First-principles data

Calculations on CaAuAl$_{6}$ (space group P4/mmm) with DFT (r2SCAN) yield a nearest-neighbour Al–Al distance of 2.56 Å, a nearest-neighbour Au–Al distance of 2.61 Å and a nearest-neighbour Ca–Al distance of 3.27 Å.

With DFT (r2SCAN), we obtain for Ce2HfVN5 (space group Cmc21) an electron occupation of the 3d subshell per vanadium atom of 3.2, a V 3d-band center vs. E$_{F}$ (occupied states) of -3.81 eV, an electron occupation of the 2p subshell per nitrogen atom of 4.0 and a N 2p-band center vs. E$_{F}$ (occupied states) of -3.66 eV.

Calculations on Ba2AgPuO6 (space group I4/m) with r2SCAN shifted to the HSE06 gap yield a calculated E$_{onset}$ − E$_{g}$ of 0.01 eV, a direct optical absorption onset E$_{onset}$ at 10 μm⁻¹ of 2.53 eV, a direct contribution to the absorption coefficient at 589 nm of 0.00 per μm and an ideal PCE at 0.5 μm absorber thickness (direct transitions only) of 17.9 %.

Calculations on NaGdBr$_{4}$ (space group P-1) with r2SCAN+rVV10 yield a calculated energy gap of 3.06 eV.

With r2SCAN+U, we obtain for Mg$_{2}$NiWO$_{6}$ (space group P2$_{1}$/c) a C$_{44}$ of 82.0 GPa, a C$_{55}$ of 89.1 GPa, a C$_{66}$ of 80.3 GPa, a C$_{15}$ of 0.9 GPa, a C$_{25}$ of -2.1 GPa and a C$_{35}$ of 8.5 GPa.

With r2SCAN + spin-orbit coupling, we obtain for CaSc$_{2}$Se$_{4}$ (space group Cmcm) a depth of the split-off band below the valence-band maximum of 0.34 eV, a spin-orbit-induced spin splitting in the valence band of 0.00 meV, a valence-band linear Rashba/Dresselhaus spin-splitting coefficient of 0.00 eV Å, a conduction-band spin splitting of 0.00 meV and a conduction-band spin-splitting constant α of 0.00 eV Å.

Calculations on VAu$_{2}$Zn (space group P4/mmm) with r2SCAN + spin-orbit coupling yield a magnetocrystalline anisotropy energy per unit volume of -1.75 MJ/m³ and an E$_{MAE}$ of -0.70 meV per magnetic atom.

With r2SCAN+rVV10, we obtain for Nb(AsF$_{6}$)F$_{4}$ (space group P-1) a formation enthalpy of -2.81 eV atom⁻¹.